Simulation summary

formula; system; method; remark; result
O interstitial defect in amorphous InGaZnO4; site hosting a peroxide anion at net defect charge 0, cation–O distances 1.88 Å (Ga) and 2.07 Å (Zn) for one atom, 2.00 and 2.22 Å (both Zn) for the other; HSE06; "a learned potential made the glass; not checked against measurements, and a related check on crystals missed; a single hole may be bound too weakly; one site in one model; includes a lasting rearrangement of the glass"; effective correlation energy U -0.89 eV
Si vacancy near the interface of SiO2 on the (0001) and (000-1) faces of 4H-SiC; 0.7 Å into the 4H-SiC from interface 1, the Si face, (0001), of 4H-SiC against SiO2, at a site bonded to 3 C + 1 O; HISS; "one site in one model; the defect moves or rebonds away from this site; includes a wider rearrangement of the stack; the same calculation in HSE06 missed its lab check"; effective correlation energy U (charge +1) 1.31 eV
interstitial H near the interface of SiO2 on Si(001) (model 2); 0.1 Å into the Si from interface 2, bonded to 2 Si at charge +1, bonded to 1 Si at charge -1; TASK; "one site in one model; includes a wider rearrangement of the stack; its depth differs with its charge; the same calculation in HSE06 missed its lab check"; effective correlation energy U (charge 0) 0.41 eV